DFT results

## W3Ti2Si2C7 (space group R3m), -1% uniaxial strain along [0001]
PET-OMat-S (machine-learned potential) results
total energy per atom referenced to zero strain: 1.067 meV/atom
σ_uniaxial (tensile > 0): -2.610 GPa

## ScTi4Ga5 (space group P4/mmm)
MS0 results
DOS near EF (about ±0.2 eV): 0.591 states/eV per atom
degree of spin polarisation around EF: 8.18 %
largest local magnetic moment (spin contribution): 0.438 μB